amorphous TiO2, reaction Ti-O + H2O → Ti-OH + H-O of one molecule with one Ti-O bond, at one 1.88 Å bond picked for a low transition state, with the attacked Ti bonded to 5 O, and the leaving O to 3 Ti at angles of 101° and 127° to the bond, at the transition state by r²SCAN+rVV10 (remark: a learned potential made the glass; other bonds change too; the attacked bond doesn't fully break) → Bader charge of the attacked Ti 2.31 e, Bader charge of the leaving O -1.26 e, Bader charge of the molecule's O -1.29 e, Bader charge of the transferred H 0.64 e
amorphous SrTiO3, reaction Ti-O + H2O → Ti-OH + H-O of one molecule with one Ti-O bond, at one 1.8 Å bond picked for a low transition state, with the attacked Ti bonded to 5 O, and the leaving O to 1 Ti and 3 Sr at angles of 100°, 100° and 106° to the bond, with the molecule beside it, before it reacts by r²SCAN+rVV10 (remark: a learned potential made the glass; other bonds change too) → Bader charge of the attacked Ti 2.23 e, Bader charge of the leaving O -1.29 e, Bader charge of the molecule's O -1.38 e, Bader charge of the transferred H 0.64 e
amorphous TiSi2O6 network, reaction Ti-O + H2O → Ti-OH + H-O of one molecule with one Ti-O bond, at one 1.79 Å bond picked as typical, with the attacked Ti bonded to 4 O, and the leaving O to 1 Si and 1 Ti at an angle of 165° to the bond, in the product by r²SCAN+rVV10 (remark: a learned potential made the glass; other bonds change too; the attacked bond doesn't fully break) → Bader charge of the attacked Ti 2.31 e, Bader charge of the leaving O -1.46 e, Bader charge of the molecule's O -1.18 e, Bader charge of the transferred H 0.67 e